formula; symmetry; system; functional; remark; net magnetic moment μ [μB per atom]
RuInO4; No. 13; -; optB88-vdW; not the ground state; 0.25
BaNbRhO6; No. 149; -; DFT (LDA); -; 0.22
NdIr2Ge2; No. 129; (100) surface plane, film 4.2 angstroms in thickness; DFT-PBEsol; -; 0.67
Co3Pt; No. 139; (100) surface plane, film 9.0 angstroms in thickness; hybrid DFT (HSE06); doubtful: the cells may be in different spin or electronic states, so their differences needn't come from the stated change; 1.64
RuRhNi2Cu8; I4/mmm; -; DFT (LDA); -; 0.00
Fe2Al; -; (0001) surface slab, ~10 Å thick ({111} of the parent cubic lattice), outermost Fe replaced by Co; WC; -; 1.25
TaRhCoZn; F-43m; (110) surface, 4.2 Å film; DFT (r2SCAN); -; 0.00
MnFeGe; No. 59; (010) surface plane, film 3.8 angstroms in thickness; HSE12s; -; 2.50
MoRuIr6Co4; No. 2; -; PBEsol+SOC; -; 0.26
PtNi6Cu; No. 123; -; HISS; -; 0.73
CoNiZnGe; F-43m; (110) surface, 6.0 Å film; DFT-PBEsol; doubtful; 0.01
SmSeO3Cl; No. 62; -; DFT-PBEsol; -; 0.83
Nb2Ru; -; (001) surface slab, ca. 10 Å thick, outermost niobium exchanged for vanadium; MS0; -; 0.80
TaFe; Pm-3m; (110) surface, 8.6 Å film; HISS; -; 0.44
EuI2; Pnma; (100) surface, 12.1 Å film; DFT-PBEsol; -; 2.33
Rh4Co5; I4/mmm; -; DFT-PBEsol; -; 1.01
ZrCo2P2; -; (100) surface slab, thickness ≈ 7 Å, indices referred to the ordered cell, Mn substituted for the outermost Co; hybrid DFT (HSE06); -; 0.91
K2MnCl6; No. 225; -; hybrid DFT (HSE06); -; 0.33
CrPd5Au6; No. 71; (001) surface plane, film 11.9 angstroms in thickness; DFT-PBEsol; not the ground state; 0.32
BaSr2Fe2SnO9; P-3m1; -; DFT (LDA); -; 0.48
Ti6IrCo; I4/mmm; (100) surface, 10.6 Å film; DFT (r2SCAN); doubtful; 0.01
Zr5RuCo4; No. 123; (110) surface plane, film 4.5 angstroms in thickness; DFT (r2SCAN); -; 0.03
Co2ZnAl3; No. 123; -; optB86b-vdW; -; 0.08
NiFe; P4/nmm; (100) surface, 3.7 Å film; DFT (r2SCAN); -; 1.92